Relaxed structures from a DFT study of these cases:
- Sb in place of one Si atom in the top plane of the Si-terminated hexagonal MoSi2(10-11) surface
- Sb in place of one Si atom 0.6 Å below the Si-terminated hexagonal MoSi2(10-11) surface
- Sb in place of one Si atom 2.7 Å below the Si-terminated hexagonal MoSi2(10-11) surface
- Sb in place of one Si atom 4.5 Å below the Si-terminated hexagonal MoSi2(10-11) surface

They can include metastable forms, forms that only their symmetry keeps from distorting, and reference structures, such as a clean host or a free molecule. Many lattices were held, and may come from another functional. Learned potentials proposed many of the starting structures, and made any amorphous part.

A slab (18 Mo, 1 Sb and 39 Si atoms), relaxed in rev-vdW-DF2 with the first 18 atoms held:
58
Lattice="8.0505 0 0 -2.6412 8.8361 0 0 0 23.8" pbc="T T F"
Si 4.406 2.539 5.5
Si 6.859 3.272 5.518
Si 3.085 6.957 5.5
Si 5.538 7.69 5.518
Si 1.932 0.578 6.096
Si 0.611 4.996 6.096
Mo 4.406 0.114 6.648
Si 6.879 0.835 6.639
Mo 3.085 4.532 6.648
Si 5.559 5.253 6.639
Mo 0.622 2.592 7.217
Mo -0.699 7.01 7.217
Si 3.085 2.107 7.795
Mo 5.548 2.862 7.786
Si 1.764 6.525 7.795
Mo 4.228 7.28 7.786
Si 0.632 0.189 8.338
Si -0.689 4.607 8.338
Si 5.5 0.479 8.893
Si 1.749 4.175 8.872
Si 4.181 4.893 8.893
Si 0.428 8.593 8.871
Si 7.309 2.183 9.5
Si 5.99 6.602 9.497
Si 4.211 2.44 10.048
Si 2.885 6.862 10.043
Mo 1.729 1.72 10.075
Mo 0.409 6.137 10.072
Mo 5.984 4.207 10.62
Mo 4.659 8.631 10.607
Mo 4.185 0.044 11.186
Si 0.397 3.708 11.216
Mo 2.863 4.462 11.187
Si -0.919 8.127 11.207
Si 4.643 6.196 11.73
Si 5.971 1.784 11.762
Si 0.357 1.346 12.327
Si -0.967 5.771 12.322
Si 2.821 2.095 12.378
Si 1.496 6.512 12.379
Si 4.622 3.828 13.007
Si 3.286 8.234 13.007
Mo -0.96 3.331 13.438
Mo 5.735 7.733 13.372
Si 1.492 4.059 13.505
Si 0.162 8.469 13.519
Mo 4.622 1.364 14.05
Mo 3.3 5.787 14.06
Mo 1.446 1.616 14.532
Mo 0.113 6.086 14.533
Si 7.087 0.878 14.765
Si 5.761 5.381 14.763
Si 3.229 3.339 15.143
Si 1.932 7.769 15.155
Si 5.677 3.047 15.691
Si -1.181 8.028 15.733
Si 4.506 7.481 15.756
Sb 0.166 3.598 16.133

A slab (18 Mo, 1 Sb and 39 Si atoms), relaxed in rev-vdW-DF2 with the first 18 atoms held:
58
Lattice="8.0505 0 0 -2.6412 8.8361 0 0 0 23.8" pbc="T T F"
Si 4.406 2.539 5.5
Si 6.859 3.272 5.518
Si 3.085 6.957 5.5
Si 5.538 7.69 5.518
Si 1.932 0.578 6.096
Si 0.611 4.996 6.096
Mo 4.406 0.114 6.648
Si 6.879 0.835 6.639
Mo 3.085 4.532 6.648
Si 5.559 5.253 6.639
Mo 0.622 2.592 7.217
Mo -0.699 7.01 7.217
Si 3.085 2.107 7.795
Mo 5.548 2.862 7.786
Si 1.764 6.525 7.795
Mo 4.228 7.28 7.786
Si 0.632 0.189 8.338
Si -0.689 4.607 8.338
Si 5.498 0.481 8.894
Si 1.75 4.172 8.878
Si 4.178 4.895 8.894
Si 0.427 8.594 8.871
Si 7.31 2.183 9.5
Si 5.989 6.6 9.498
Si 2.88 6.859 10.047
Mo 1.733 1.723 10.075
Si 4.202 2.442 10.056
Mo 0.409 6.135 10.072
Mo 5.98 4.207 10.605
Mo 4.658 8.625 10.608
Mo 4.181 0.044 11.185
Si 0.401 3.712 11.212
Mo 2.866 4.463 11.205
Si -0.919 8.122 11.212
Si 5.955 1.777 11.74
Si 4.645 6.189 11.733
Si 0.342 1.348 12.311
Si -0.973 5.757 12.325
Si 2.809 2.093 12.414
Si 1.485 6.513 12.382
Si 3.279 8.239 13.014
Si 4.585 3.82 13.061
Mo 7.056 3.319 13.362
Mo 5.735 7.722 13.37
Si 1.51 4.037 13.548
Si 0.149 8.48 13.522
Mo 4.636 1.355 14.072
Mo 3.294 5.834 14.059
Mo 1.386 1.623 14.525
Mo 0.115 6.06 14.537
Si 7.086 0.88 14.767
Si 5.77 5.336 14.779
Si 1.909 7.794 15.155
Si 5.905 3.01 15.731
Si 0.124 3.62 15.72
Si 4.526 7.449 15.74
Si -1.176 8.025 15.739
Sb 3.19 3.417 15.761

A slab (18 Mo, 1 Sb and 39 Si atoms), relaxed in rev-vdW-DF2 with the first 18 atoms held:
58
Lattice="8.0505 0 0 -2.6412 8.8361 0 0 0 23.8" pbc="T T F"
Si 4.406 2.539 5.5
Si 6.859 3.272 5.518
Si 3.085 6.957 5.5
Si 5.538 7.69 5.518
Si 1.932 0.578 6.096
Si 0.611 4.996 6.096
Mo 4.406 0.114 6.648
Si 6.879 0.835 6.639
Mo 3.085 4.532 6.648
Si 5.559 5.253 6.639
Mo 0.622 2.592 7.217
Mo -0.699 7.01 7.217
Si 3.085 2.107 7.795
Mo 5.548 2.862 7.786
Si 1.764 6.525 7.795
Mo 4.228 7.28 7.786
Si 0.632 0.189 8.338
Si -0.689 4.607 8.338
Si 5.5 0.479 8.892
Si 1.748 4.172 8.88
Si 4.178 4.903 8.894
Si 0.427 8.593 8.87
Si 7.317 2.182 9.488
Si 6 6.606 9.495
Si 4.189 2.451 10.04
Mo 1.729 1.724 10.078
Mo 0.413 6.126 10.074
Si 2.887 6.864 10.058
Mo 5.984 4.207 10.603
Mo 4.683 8.63 10.593
Mo 4.162 0.064 11.172
Si 0.4 3.691 11.223
Mo 2.865 4.467 11.214
Si -0.908 8.117 11.22
Si 5.961 1.846 11.692
Si 4.688 6.161 11.729
Si -0.975 5.731 12.345
Si 0.353 1.334 12.36
Si 2.811 2.097 12.398
Si 1.443 6.431 12.396
Si 4.583 3.83 13.081
Sb 3.303 8.284 13.135
Mo 7.043 3.299 13.405
Mo -2.22 7.695 13.389
Si 1.477 4.04 13.55
Si 0.184 8.472 13.56
Mo 3.296 5.752 14.149
Mo 4.553 1.44 14.155
Mo 1.438 1.642 14.569
Mo 0.117 6.045 14.568
Si 5.776 5.33 14.825
Si 7.103 1.131 15.145
Si 3.191 3.389 15.234
Si 1.771 7.781 15.401
Si 5.78 3.109 15.825
Si 0.148 3.593 15.767
Si 4.535 7.545 15.788
Si -1.17 8.028 15.76

A slab (18 Mo, 1 Sb and 39 Si atoms), relaxed in rev-vdW-DF2 with the first 18 atoms held:
58
Lattice="8.0505 0 0 -2.6412 8.8361 0 0 0 23.8" pbc="T T F"
Si 4.406 2.539 5.5
Si 6.859 3.272 5.518
Si 3.085 6.957 5.5
Si 5.538 7.69 5.518
Si 1.932 0.578 6.096
Si 0.611 4.996 6.096
Mo 4.406 0.114 6.648
Si 6.879 0.835 6.639
Mo 3.085 4.532 6.648
Si 5.559 5.253 6.639
Mo 0.622 2.592 7.217
Mo -0.699 7.01 7.217
Si 3.085 2.107 7.795
Mo 5.548 2.862 7.786
Si 1.764 6.525 7.795
Mo 4.228 7.28 7.786
Si 0.632 0.189 8.338
Si -0.689 4.607 8.338
Si 1.791 4.194 8.828
Si 5.478 0.455 8.898
Si 4.192 4.908 8.894
Si 0.425 8.586 8.88
Si 7.275 2.109 9.439
Si 5.987 6.613 9.512
Mo 1.761 1.678 10.08
Si 4.215 2.434 10.064
Mo 0.412 6.178 10.072
Si 2.891 6.868 10.061
Mo 5.936 4.226 10.618
Mo 4.658 8.632 10.621
Mo 4.19 0.042 11.218
Mo 2.935 4.487 11.2
Si -0.915 8.132 11.236
Sb 0.42 3.705 11.272
Si 5.953 1.778 11.779
Si 4.637 6.224 11.761
Si 0.325 1.244 12.434
Si 2.818 2.085 12.432
Si -1.033 5.809 12.395
Si 1.496 6.515 12.426
Si 4.58 3.827 13.078
Si 3.274 8.238 13.074
Mo 5.727 7.733 13.422
Mo 7.014 3.301 13.475
Si 0.161 8.468 13.578
Si 1.494 4.059 13.795
Mo 4.616 1.359 14.107
Mo 3.296 5.798 14.127
Mo 1.435 1.64 14.61
Mo 0.105 6.063 14.592
Si 5.759 5.329 14.847
Si 7.078 0.925 14.874
Si 1.917 7.774 15.219
Si 3.304 3.31 15.28
Si 5.794 3.045 15.828
Si 4.505 7.479 15.797
Si -1.191 8.022 15.796
Si 0.091 3.575 15.87
